r2SCAN+rVV10 predicts that the reaction Ge-H* + SiHCl3 → Ge-Cl* + SiH2Cl2 on Si<sub>0.5</sub>Ge<sub>0.5</sub>(100)-(2×1) slab with one H adsorbed on each atom of the surface dimers (1.22 nm² cell) (remark: one random arrangement of the alloy) has a final-state (FS) bond length of the new Ge–Cl bond of 2.19 Å.
r2SCAN+rVV10 gives the etch step (*Ge)SiCl3 → *GeCl + SiCl2(g) (SiCl2 leaving; once the site has reacted with 2 Cl2; Ge in place of two of the site's Si neighbours) on (2×1)-reconstructed Si(100) carrying one Cl on every dimer atom (1.18 nm² cell) (remark: includes the strain of a crowded layer) a d_Ge-Cl (new bond, product) of 2.32 Å.